the gas-phase ion-pair formation e⁻ + EtCOMe → CH3CH2C(O)CH2⁺ (rearranged) + H⁻ + e⁻, parent molecule: 2-butanone by PBE0-D3(BJ)//ωB97X-D3(BJ) (remark: not checked against measurements) → thermodynamic threshold (T = 0 K) 10.10 eV
hydroxylated rutile-phase SnO2(110) bearing 4.7 terminal and 4.7 bridging OH groups per nm², reaction O-H* + GaEt3 → O-GaEt2* + C2H6 (first ligand exchange), 1.29 nm² slab cell by HSE06-D3(BJ)//r2SCAN+rVV10 (remark: r2SCAN+rVV10 missed its lab check on barriers; other bonds change too; sensitive to the slab's thickness) → forward reaction barrier from the adsorbed state 0.47 eV, transition-state energy relative to the separated reactants -0.61 eV, E_a,rev (from adsorbed products) 1.86 eV, energetic span δE, max(E_j − E_i) with state j after state i, desorption included 0.47 eV